Calculations on a Na atom occupying a Ga lattice site in monoclinic Ga₂O₃ (Ga site, CN = 6 (O), d_avg = 2.00 Å, M = 2 μB (q = +2), 1 μB (q = +1)) with r2SCAN (remark: one charge would lose its carrier to a band; such energies were too low in their lab check) yield a photon energy of vertical emission on electron capture at charge +2, if radiative of 2.43 eV. Calculations on a vacancy of As in zinc-blende AlAs (F-43m) (net spin 0 μB at charge +3 and 1 μB at charge +2) with DD-r²SCAN (remark: one charge is never the lowest (negative U); such barriers missed their lab check, and real ones can be far lower) yield a classical h⁺ capture barrier (CCD curve crossing, q_initial = +2) of 0.01 eV and a Marcus barrier for valence-band hole capture by the +2 charge state of 0.00 eV. With DD-r²SCAN, we obtain for a C atom occupying an O lattice site in MgO (total spin moment of 3 μB in the +1 charge state and 2 μB in the 0 charge state) (remark: such values missed their lab check) a photon energy of vertical emission on electron capture at charge +1, if radiative of 3.67 eV, an E_opt (vertical), electron photoionization to the conduction band from charge 0 of 6.25 eV, a vertical PL energy, valence band hole captured by the defect at q = 0 of 2.37 eV and a vertical valence-band-to-defect transition energy, initial charge +1 of 4.95 eV. Calculations on Si,Ti co-doped antipolar orthorhombic Pbca ZrO₂ with 6.25% Si and 6.25% Ti on the cation sites (stress-free, Zr₂₈Si₂Ti₂O₆₄ SQS supercell, one configuration) with PBEsol (remark: not checked against measurements) yield a shortest axis of the pseudocubic unit cell of 4.975 Å, an intermediate pseudo-cubic cell parameter of 5.060 Å and a longest cell edge in the pseudocubic setting of 5.195 Å. Calculations on substitutional Co on the Al site at the Σ3 (112)[11̄0] symmetric tilt grain boundary of CsCl-type IrAl (one solute per 0.88 nm² of boundary area) with RPBE (remark: not checked against measurements) yield a Rice-Wang strengthening energy per solute atom (positive = strengthening, negative = embrittling), solute in its most stable site on either fracture surface of 0.45 eV. Calculations on the aqueous cleavage of the Ge-Ge bond of GeH(GeH3)(OH)-GeH3 (a cluster model of germanium) by NH2O⁻ (3 further explicit waters, etchant at 1 mol/L, associative path) with r²SCAN-D4/SMD//B3LYP-D4 (remark: this method missed its lab check; the change with temperature is unreliable; ωB97M-V's barriers for Ge and SiGe are far above those from measured etch rates) yield a log₁₀(k_TST/s⁻¹) per bond (80 °C, [etchant] = 1 M) of 1.3. Calculations on a C atom occupying a N lattice site in c-BN (total spin moment of 1 μB in the 0 charge state and 0 μB in the -1 charge state) with HSE06 (remark: such values missed their lab check) yield a ħω_eff, charge state q = 0, along the 0/-1 configuration coordinate of 108 meV, a relaxation energy in charge state -1, from the equilibrium geometry of charge state 0 of 0.90 eV, a Huang–Rhys factor in charge state -1, starting from the geometry of charge state 0 of 6.2, a ħω_eff, charge state q = -1, along the 0/-1 configuration coordinate of 142 meV and a spectral width of the emission at T = 0 K (e⁻ capture, initial q = 0) of 0.85 eV. Calculations on a complex of a N interstitial and a N interstitial in GaN (charge +1, C1 symmetry, local vibrational mode: the 2nd highest of 7, shared by the defect's N and N) with r2SCAN yield a harmonic vibrational frequency of 1192 1/cm, an ω_harm (¹⁴N → ¹⁵N at both defect N sites) of 1160 1/cm and a harmonic LVM frequency (¹⁵N instead of ¹⁴N on one atom 1.40 Å away from the defect nitrogen) of 1185 1/cm. Calculations on gaseous TeI2 (name: tellurium diiodide) with binary-encounter-Bethe (BEB) theory on G0W0 levels//ωB97X-D3(BJ) (remark: not checked against measurements) yield a 10 eV total electron ionisation (EI) cross-section of 0.675 Å², a 12 eV total electron ionisation (EI) cross-section of 2.62 Å², a 15 eV total electron ionisation (EI) cross-section of 6.14 Å², a 20 eV total electron ionisation (EI) cross-section of 10.4 Å², a 30 eV total electron ionisation (EI) cross-section of 15.0 Å² and a 50 eV total electron ionisation (EI) cross-section of 17.0 Å². Calculations on the recoil ejection of HfF from the surface of clean amorphous HfO₂ after addition of HF at 0.8 nm⁻² (T = 0 K, supercell area 1.19 nm², one trajectory following a 27.29 eV outward normal recoil of the whole HfF species, with its Hf atom 2.00 Å deeper than the topmost atom and 5 Hf–O bonds to the surface) with r²SCAN molecular dynamics (remark: a learned potential made the glass) yield a change in potential energy ΔU at t = 220.3 fs of 17.24 eV, a change in potential energy ΔU at t = 245.8 fs of 17.12 eV and a change in potential energy ΔU at t = 272.8 fs of 17.49 eV. With HSE06, we obtain for a Fe atom occupying a Bi lattice site in monoclinic BiSbTe₃ (No. 10) (ordered alloy) (remark: this charge state isn't settled) a distance between Fe and its nearest neighbor Te in the -1 charge state of 2.84 Å and a displacement of Fe from the lattice site in charge state -1 of 0.14 Å. Calculations on interstitial O in HfZrO4 (Pc) (net spin 1 μB at charge +1 and 0 μB at charge 0) with DD-r²SCAN (remark: one charge is never the lowest (negative U); such values missed their lab check) yield a relaxation energy in charge state +1, from the equilibrium geometry of charge state 0 of 1.11 eV, a Huang–Rhys factor in charge state +1, starting from the geometry of charge state 0 of 28, a ħω_eff, charge state q = +1, along the +1/0 configuration coordinate of 34 meV, a relaxation energy in charge state 0, from the equilibrium geometry of charge state +1 of 1.37 eV, a Huang–Rhys factor in charge state 0, starting from the geometry of charge state +1 of 34 and a ħω_eff, charge state q = 0, along the +1/0 configuration coordinate of 35 meV. With HISS, we obtain for interstitial O near the interface of orthorhombic Hf0.5Zr0.5O2(100) on amorphous SiO2 (0.1 Å into the orthorhombic Hf0.5Zr0.5O2 from interface 1, bonded to 2 Hf + 1 Zr at charge +1, bonded to 1 Hf + 1 Si + 1 Zr at charge -2) (remark: one site in one model; the defect moves or rebonds away from this site; the same calculation in HSE06 missed its lab check) an effective electron correlation energy, U_eff, of the defect in charge state 0 of 0.97 eV and an effective electron correlation energy, U_eff, of the defect in charge state -1 of -1.16 eV. With r2SCAN, we obtain for an O atom (bonded to 1 In, 1 Ga and 2 Zn; 3.04 Å from the defect) at an O vacancy with one H 3.9 Å away (charge -1; as H on metal; the missing O was bonded to 1 Ga and 3 Zn; the metals nearest to the vacant site are Ga at 1.6 Å, Zn at 1.6 Å, Ga at 2.0 Å, Ga at 3.2 Å and Ga at 3.3 Å) in amorphous In-Ga-Zn-O (In:Ga:Zn = 1:3:2) (remark: such values missed their lab check; a learned potential made the glass; it may ionize in a larger cell; metals trap two of the electrons, and in HSE06 such forms are almost never as stable as charge +1) a C_Q (e²qQ/h) of ¹⁷O of -2.85 MHz and a quadrupole asymmetry parameter η of 0.24. Calculations on Si on Al's site next to a vacancy of Al in wurtzite AlN (P63mc) (charge +1, spin 3/2, about C1 symmetry, nucleus: Al with 4 N at 1.87 to 1.89 Å, 1.87 Å from the atom with the most spin) with DD-PBE0 on HSE06 geometries (remark: the ground state is unsure; the isotropic part lacks core polarization) yield a ²⁷Al Fermi contact coupling A_iso of -9.62 MHz and a ²⁷Al dipolar hyperfine coupling b (A∥ = a_iso + 2b) of 0.40 MHz. With CCSD(T)//ωB97X-D3(BJ), we obtain for the unimolecular gas-phase decomposition of TiCl₄(OH₂) to TiCl₄ + H₂O (remark: not checked against measurements; some of this molecule's thresholds have a large triples correction) a D_0 of 0.30 eV. With harmonic transition-state theory on RPBE//rev-vdW-DF2, we obtain for RuCl₂(CO)(a) → RuCl₂(a) + CO(a), RuAl(110), Al/Ru termination (remark: the saddle has no imaginary mode on a rigid slab; the saddle is mainly another motion than the bond's breaking) a base-10 logarithm of the forward reaction rate constant in s⁻¹ at 200 °C of 10.3, a base-10 logarithm of the forward reaction rate constant in s⁻¹ at 300 °C of 10.7, a base-10 logarithm of the forward reaction rate constant in s⁻¹ at 400 °C of 11.0 and a log10 kb (s⁻¹ per site, unit coverages) at 300 °C of 5.2. Calculations on wurtzite CdSe (P63mc) with Cl on 1.39% of the Se sites (2.4×10²⁰ cm⁻³) (periodic array of neutral dopants, at the undoped r2SCAN+rVV10 lattice, no spin-orbit coupling) with LAK on r²SCAN geometries (remark: not checked against measurements) yield a penetration of the Fermi level into the conduction band of 0.727 eV. With optB88-vdW on rev-vdW-DF2 geometries, we obtain for an ordered monolayer of the thiol C12H26S (R-SH → RS* + ½ H2, R = dodecyl) on (0001) face of bare cobalt (packing density 5.44 molecules/nm², 2 per supercell) (remark: this kind of calculation missed its lab check; such changes were mostly too negative; noisy by about 0.05 eV) a Φ_coated − Φ_uncoated of -1.72 eV. With PBEsol, we obtain for the band of the bend of OH bonded to Si (mixed with the Si-O stretch of OH bonded to Si; motion of the slab's own bonds; one mode per cell) at the reacting site before the step O-H* + Ir(MeCp)(chd) → O-Ir(chd)* + MeCpH (chd = 1,3-cyclohexadiene) on alpha-cristobalite SiO₂ (101) surface carrying 4.9 × 10¹⁴ single silanols/cm² (1.6 nm² surface cell) (remark: such values missed their lab check in r2SCAN+rVV10) a harmonic frequency of 990 1/cm. With r2SCAN, we obtain for Ru diffusion along the Σ9 (114)[11̄0] symmetric tilt grain boundary in bcc Mo (remark: this method missed its lab check) an activation energy for diffusion along [11̄0] (including any defect formation energy) of 2.20 eV, an activation energy for diffusion along [221̄] (including any defect formation energy) of 3.12 eV, a change in diffusion activation energy from bulk to boundary (direction of lowest activation energy) of -1.73 eV and an Ea,gb(min) − Ea,bulk + ΔE_seg of -2.90 eV. Calculations on P interstitial migration in tetragonal NbAl₃ (No. 139) (highest-lying saddle configuration for diffusion in 3D, phosphorus neighboured by 4 Al and 2 Nb, host aluminum dislodged from lattice sites) with r2SCAN (remark: rough, from a coarse k-mesh) yield a relaxation volume of 21.3 Å3. With r²SCAN on r²SCAN+rVV10 geometries, we obtain for the reaction Si-CH3 + CH3OH → Si-OCH3 + CH4 of one molecule with one Si-CH3 bond in hydrogenated amorphous silicon carbide (SiC:H) with 42% H (modelled as Si40C44H60) (at one 1.87 Å bond picked for a low transition state, with the attacked Si bonded to 1 H and 3 C, and the leaving C to 3 H and 1 Si at angles of 107°, 112° and 114° to the bond) (remark: not checked against measurements; the glass is a bond-switching model) an insertion energy of the intact molecule from the gas phase to a site beside the bond in the empty glass of 0.27 eV. With LDA, we obtain for w-ZnO:Cd with Cd at 25% of cation sites ((0001) epitaxial film, biaxial strain of +1%, alloy modelled by one Zn₃₆Cd₁₂O₄₈ SQS, spatially uniform P reversal passing through hexagonal BN-like layers) (remark: the same calculation in r2SCAN+rVV10 missed its lab check; real films switch at far lower fields) an Ec (intrinsic, max. path slope, forward) of 23.4 MV/cm and a theoretical intrinsic coercivity from the steepest slope of the polarization-reversal path, backward of 23.6 MV/cm.